Computed values

RhSb deposited on diamond(110) by r²SCAN with HSE06 band edges (remark: this method failed its lab check) → barrier height Φ_Bn 4.08 eV, barrier height Φ_Bp 1.22 eV
1L MoS₂ in contact with TaN(100) by r²SCAN+rVV10 with HSE06 band edges (remark: this method failed a lab check: a barrier's change between two contacts, against spectra) → barrier height Φ_Bn 0.364 eV, barrier height Φ_Bp 1.713 eV
Hf3Rh5 on ZnO(10-10) by r²SCAN with HSE06 band edges (remark: this method failed its lab check) → barrier height Φ_Bn -0.32 eV, barrier height Φ_Bp 2.82 eV
Nb3In on H-terminated diamond(111) by r²SCAN with HSE06 band edges (remark: this method failed its lab check) → barrier height Φ_Bn 4.71 eV, barrier height Φ_Bp 0.58 eV
monolayer GeS on Cu3Au(111) by r²SCAN+rVV10 with HSE06 band edges (remark: this method failed a lab check: a barrier's change between two contacts, against spectra) → barrier height Φ_Bn 1.013 eV, barrier height Φ_Bp 1.386 eV
YRh₂ deposited on N-terminated diamond(110) by r²SCAN with HSE06 band edges (remark: this method failed its lab check) → barrier height Φ_Bn 2.89 eV, barrier height Φ_Bp 2.41 eV
TiGa3 on AlGaSb2(110) by r²SCAN with HSE06 band edges (remark: this method failed its lab check) → barrier height Φ_Bn 0.40 eV, barrier height Φ_Bp 0.45 eV
Mg₂Au deposited on c-BN(110) by r²SCAN with HSE06 band edges (remark: this method failed its lab check) → barrier height Φ_Bn 2.25 eV, barrier height Φ_Bp 3.53 eV
La(111) on KBr(001) (rock salt structure) by r²SCAN+rVV10 with HSE06 band edges → barrier height Φ_Bn 1.04 eV
Ti₅Si₃(10-11)/Si(001) junction with Zr replacing Ti at the interface, 1.69×10¹⁴/cm² by HSE06 (remark: an idealized interface; the same calculation in r2SCAN failed its lab check) → Schottky barrier height for electrons 0.12 eV, barrier height for hole injection from the contact 1.03 eV
TiSi deposited on Si(001), with Mg segregated at the interface by r²SCAN with HSE06 band edges (remark: this method failed its lab check) → barrier height Φ_Bn 0.40 eV, barrier height Φ_Bp 0.72 eV
Mo₂B deposited on O-terminated diamond(110) by r²SCAN with HSE06 band edges (remark: this method failed its lab check) → barrier height Φ_Bn 2.87 eV, barrier height Φ_Bp 2.43 eV
Au₃Cu deposited on AlAs(110) by r²SCAN with HSE06 band edges (remark: this method failed its lab check) → barrier height Φ_Bn 1.14 eV, barrier height Φ_Bp 0.86 eV
Hf₂Si deposited on Si(111), with Ge segregated at the interface by r²SCAN with HSE06 band edges (remark: this method failed its lab check) → barrier height Φ_Bn 0.51 eV, barrier height Φ_Bp 0.61 eV
monolayer HfS2 on AuIn2(111) by r²SCAN+rVV10 with HSE06 band edges (remark: this method failed a lab check: a barrier's change between two contacts, against spectra) → barrier height Φ_Bn 0.275 eV, barrier height Φ_Bp 1.778 eV
BaBiO₃(111) [C2/m] with a PtGe₂(110) [Pnnm] overlayer by r²SCAN+rVV10 with HSE06 band edges (remark: this method failed a lab check: a barrier's change between two metals on one substrate) → barrier height Φ_Bn -0.45 eV, barrier height Φ_Bp 1.04 eV